compound & space group & case & theory & result \\
\hline
trigonal La$_{6}$MnGe$_{2}$S$_{14}$ & #143 & - & r²SCAN and PBEsol+U & ε$_{s}$ 17 \\
trigonal Mg$_{2}$Al$_{2}$Te$_{2}$Se$_{3}$ & #164 & electron carriers & r²SCAN + SOC & peak thermoelectric power factor per relaxation time at 300 K 13 ×10¹⁰ W/(m K² s); peak thermoelectric power factor per relaxation time at 600 K 34 ×10¹⁰ W/(m K² s); peak thermoelectric power factor per relaxation time at 900 K 60 ×10¹⁰ W/(m K² s) \\